Calculated properties

Q: What does DFT (r2SCAN) give for Ta5NbC6 (C2/m)?
A: The reflectance (450 nm) is 31 %, the reflectance (550 nm) is 56 %, the reflectance (633 nm) is 65 % and the reflectance (650 nm) is 67 %.

Q: What does DFT (r2SCAN) give for La2Ag (I4/mmm)?
A: The reflectance (450 nm) is 56 %, the reflectance (550 nm) is 60 %, the reflectance (633 nm) is 64 % and the reflectance (650 nm) is 63 %.

Q: What does DFT (r2SCAN) give for trigonal Cu$_{2}$Ir (P-3m1)?
A: The reflectance (450 nm) is 61 %, the reflectance (550 nm) is 67 %, the reflectance (633 nm) is 69 % and the reflectance (650 nm) is 68 %.

Task: estimate the r²SCAN+rVV10 result for Ba7Bi2AsO2 (I4/mmm).
Answer: reflectance (450 nm) 33 %, reflectance (550 nm) 33 %, reflectance (633 nm) 29 % and reflectance (650 nm) 28 %

Task: estimate the DFT (r2SCAN) result for Ti2MnPt (P4/mmm).
Answer: reflectance (450 nm) 41 %, reflectance (550 nm) 51 %, reflectance (633 nm) 55 % and reflectance (650 nm) 57 %

Task: estimate the DFT (r2SCAN) result for Sc3HfCu2 (P4mm).
Answer: reflectance (450 nm) 48 %, reflectance (550 nm) 53 %, reflectance (633 nm) 55 % and reflectance (650 nm) 55 %

Task: estimate the DFT (r2SCAN) result for Pd5Au5In2 (C2/m).
Answer: reflectance (450 nm) 50 %, reflectance (550 nm) 59 %, reflectance (633 nm) 63 % and reflectance (650 nm) 64 %

Task: estimate the DFT (r2SCAN) result for TaNbMo (Fmm2).
Answer: reflectance (450 nm) 58 %, reflectance (550 nm) 58 %, reflectance (633 nm) 59 % and reflectance (650 nm) 60 %

Q: What does DFT (r2SCAN) give for hexagonal Pd$_{5}$Sr (P6/mmm)?
A: The reflectance (450 nm) is 57 %, the reflectance (550 nm) is 60 %, the reflectance (633 nm) is 62 % and the reflectance (650 nm) is 63 %.

Q: What does r²SCAN+rVV10 give for monoclinic SnYTe$_{3}$ (C2/m)?
A: The reflectance (450 nm) is 47 %, the reflectance (550 nm) is 47 %, the reflectance (633 nm) is 45 % and the reflectance (650 nm) is 45 %.

Q: What does DFT (r2SCAN) give for Rh5IrZn4 (P4/mmm)?
A: The reflectance (450 nm) is 59 %, the reflectance (550 nm) is 61 %, the reflectance (633 nm) is 65 % and the reflectance (650 nm) is 66 %.

Q: What does DFT (r2SCAN) give for orthorhombic Ag$_{3}$Ba (Pmmn)?
A: The reflectance (450 nm) is 61 %, the reflectance (550 nm) is 64 %, the reflectance (633 nm) is 69 % and the reflectance (650 nm) is 69 %.